| compound | space group | system | theory | result | experiment |
|---|---|---|---|---|---|
| Hf3ZrO8 | I-42m | In_Hf (site 2 of 2), 1/12 substitution | r²SCAN | lattice constant a 5.081 Å; lattice constant c 10.44 Å; mean distance from the doped site to its 4 nearest neighbours 2.110 Å; change in volume per atom 0.737 % | - |
| Ga2Al3P5 | Cm | - | r²SCAN | lattice constant a 6.694 Å; lattice constant b 3.865 Å; lattice constant c 15.92 Å | - |
| Ag2CdSnSe4 | Pm | Cl_Se (site 1 of 4), dopant: Cl, 6.25% | r²SCAN | lattice constant a 7.021 Å; lattice constant b 4.338 Å; lattice constant c 7.445 Å; mean distance from the doped site to its 4 nearest neighbours 2.763 Å; change in volume per atom 0.231 % | - |
| Ba2In2Bi2P | C2/m | Sn_Bi, 1/8 substitution | r²SCAN | lattice constant a 13.16 Å; lattice constant b 4.375 Å; lattice constant c 8.623 Å; mean distance from the doped site to its 5 nearest neighbours 3.236 Å; change in volume per atom -0.613 % | - |
| Zn8SSe7 | Cm | - | r²SCAN | lattice constant a 13.06 Å; lattice constant b 7.950 Å; lattice constant c 6.885 Å | - |
| Sc3AsS2 | P-3m1 | P_As, 1/4 substitution | r²SCAN | lattice constant a 3.743 Å; lattice constant c 9.146 Å; mean distance from the doped site to its 6 nearest neighbours 2.614 Å; change in volume per atom -0.690 % | - |
| FeNiAu2 | P4mm | Pd_Ni, 1/8 substitution | PBEsol | lattice constant a 2.762 Å; lattice constant c 7.445 Å; mean distance from the doped site to its 12 nearest neighbours 2.695 Å; change in volume per atom 1.066 % | - |
| CdZnSe2 | R3m | - | r²SCAN | lattice constant a 4.157 Å; lattice constant c 41.25 Å | - |
| AlB2-type hafnium diboride | P6/mmm | - | r²SCAN | lattice constant a 3.134 Å; lattice constant c 3.478 Å | a = 3.142, c = 3.474 Å (C32, Hf-rich) |
| Y2FeZnC | P4/mmm | Co_Fe, 1/6 substitution | r²SCAN | lattice constant a 4.962 Å; lattice constant c 3.627 Å; mean distance from the doped site to its 2 nearest neighbours 1.815 Å; change in volume per atom 0.014 % | - |
| In2Ga3P3S3 | Pm | - | r²SCAN | lattice constant a 3.900 Å; lattice constant b 11.93 Å; lattice constant c 5.483 Å | - |
| SrZnO2 (strontium zinc oxide) | R-3m | - | r²SCAN | lattice constant a 3.818 Å; lattice constant c 17.96 Å | - |